Computed values

crystal; space group; system; functional; formation energy [eV]
trigonal La2Pt2SbP; P3m1; neutral antimony vacancy defect (Vac_Sb), vs. pure elements, 24 atoms/cell; r2SCAN+SOC; 2.31